Computed values

compound, symmetry, theory, remark, alloy formation enthalpy from the Fm-3m parent compounds PbSe and MgSe [meV/atom]
MgPbSe2, P4/mmm, PET-OMat-S (machine-learned potential), -, 129.5
Mg3PbSe4, Pm-3m, revPBE, doubtful: it includes the strain energy of another functional's geometry, 116.4